Calculated properties

monoclinic AlF$_2$HO in C2/c by HSE => calculated energy band gap 7.77 eV
orthorhombic BaCu$_2$Te$_2$ in Pnma by r²SCAN => compression modulus 52 GPa
GaVO4 in Imma by r²SCAN => formation energy from the elements -2.30 eV/atom
rhombohedral ClH$_2$Y in R-3m by r2SCAN+rVV10 => density ρ 3.65 g/cm3, formation energy with respect to competing phases -19 meV/atom, crystal binding energy relative to isolated atoms 4.03 eV/atom
monoclinic Ag$_3$O$_4$ in P2$_1$/c by r²SCAN => current spin polarization P (maximized over direction) 0.0 %, maximum altermagnetic splitting ΔE$_{max}$ 0.00 eV, mean altermagnetic band splitting 0.000 eV
monoclinic Br$_2$Cs$_3$CuF$_3$ in P2/m by r²SCAN => density ρ 4.60 g/cm3, formation energy with respect to competing phases 33 meV/atom, crystal binding energy relative to isolated atoms 3.42 eV/atom
KInS2 in R-3m by HSE => calculated energy band gap 3.01 eV
trigonal Al$_5$B$_2$C$_2$Mo in P3m1 by r²SCAN => calculated energy band gap 0.00 eV